Relaxed structures from a DFT study of the gas-phase ligand exchange YCl3 + Al(N(CH3)2)3 → Y(N(CH3)2)Cl2 + Al(N(CH3)2)2Cl

They can include metastable forms and fragments. Learned potentials proposed many of the starting structures.

A free molecule (2 C, 2 Cl, 6 H, 1 N and 1 Y atoms, singlet), relaxed in ωB97X-D3(BJ):
12
pbc="F F F"
Y 0.365 1.822 0.829
C -0.021 -0.3 -1.458
H 0.192 0.629 -2.016
H 0.741 -1.048 -1.751
H -1.004 -0.677 -1.802
N -0.01 -0.05 -0.026
C -0.288 -1.245 0.754
H -1.284 -1.667 0.519
H -0.271 -1.016 1.834
H 0.46 -2.04 0.57
Cl 0.32 1.922 3.296
Cl 0.8 3.67 -0.749

The products' complex (1 Al, 6 C, 3 Cl, 18 H, 3 N and 1 Y atoms, singlet), relaxed in ωB97X-D3(BJ):
32
pbc="F F F"
Y 0.146 -2.239 -0.866
Cl -2.216 -2.923 -0.772
Cl 1.9 -3.764 -1.706
Cl 2.205 1.832 0.355
Al 0.445 0.643 0.175
C 1.616 -0.042 -2.359
H 2.42 -0.52 -1.777
H 1.534 -0.574 -3.324
H 1.94 0.993 -2.558
N 0.336 -0.078 -1.623
C -0.738 0.51 -2.439
H -0.814 -0.001 -3.414
H -0.555 1.582 -2.631
H -1.704 0.42 -1.926
C -0.037 -1.268 2.265
H -1.106 -1.096 2.084
H 0.088 -2.296 2.65
H 0.289 -0.569 3.055
N 0.734 -1.076 1.026
C 2.156 -1.403 1.254
H 2.272 -2.438 1.62
H 2.617 -0.72 1.987
H 2.737 -1.307 0.323
C -1.141 2.784 1.226
H -0.144 3.248 1.253
H -1.549 2.801 2.256
H -1.796 3.429 0.607
N -1.065 1.435 0.7
C -2.363 0.797 0.65
H -2.302 -0.23 0.25
H -2.831 0.723 1.653
H -3.076 1.35 0.005
